Computed values

Within HISS, an O vacancy with added NH near the interface of amorphous SiO2 on amorphous InGaZnO4 (model 2) (1.2 Å into the amorphous InGaZnO4 from interface 1) (remark: one site in one model; shallow levels aren't counted) is found to have an energetically favored charge state with the Fermi level at the top of the valence band of amorphous InGaZnO4 of 1 e and a thermodynamically stable charge state for EF at the a-InGaZnO4 CBM of 0.00 e.
Within HISS, O vacancy with 2 added F atoms near the amorphous Al2O3/amorphous InGaZnO4 interface (in the amorphous InGaZnO4, 0.2 Å away from interface 1) (remark: one site in one model; shallow levels aren't counted) is found to have an energetically favored charge state with the Fermi level at the top of the valence band of amorphous InGaZnO4 of 2 e and a thermodynamically stable charge state for EF at the a-InGaZnO4 CBM of 0.00 e.